## Ag3AuSe2 (R32), +2% uniaxial strain along [11-20], other dimensions held
DFT-PBEsol results
D(E) averaged from about 0.2 eV below to about 0.2 eV above EF: 0.065 states/eV per atom
strain energy: 1.892 meV/atom
uniaxial stress (+ tensile, − compressive): 1.414 GPa

## B2 PdCu (Pm-3m)
DFT-HSE06 results
D(E) averaged from about 0.2 eV below to about 0.2 eV above EF: 0.216 states/eV per atom
Fermi-surface average of vF: 9.082 10⁵ m/s

## MoV3 (Immm)
MS0 results
D(E) averaged from about 0.2 eV below to about 0.2 eV above EF: 1.296 states/eV per atom
Fermi-surface average of vF: 3.401 10⁵ m/s

## AlSc4C2Sb (P-6m2)
DFT-r2SCAN results
D(E) averaged from about 0.2 eV below to about 0.2 eV above EF: 0.328 states/eV per atom

## NbNi4Ga (C2/m), +2% biaxial strain in the (010) plane, other dimensions held
DFT-HSE06 results
remark: doubtful: it relaxed to a cell whose proportions differ from the given one's by over 8%
D(E) averaged from about 0.2 eV below to about 0.2 eV above EF: 0.454 states/eV per atom
strain energy: 11.40 meV/atom
mean biaxial stress (tension positive): 7.123 GPa

## cubic ReO3, +0.5% uniaxial strain parallel to [111]
DFT-HSE06 results
D(E) averaged from about 0.2 eV below to about 0.2 eV above EF: 0.173 states/eV per atom
Fermi-surface average of vF: 10.85 10⁵ m/s

## Cu3GeN (Pm-3m)
DFT-r2SCAN results
D(E) averaged from about 0.2 eV below to about 0.2 eV above EF: 0.460 states/eV per atom

## Zr2TiAl (Fm-3m)
SCAN+rVV10 results
D(E) averaged from about 0.2 eV below to about 0.2 eV above EF: 0.725 states/eV per atom
Fermi-surface average of vF: 3.114 10⁵ m/s
electron spin polarization in an energy window around EF: -25.50 %
largest local magnetic moment (spin contribution): 1.473 μB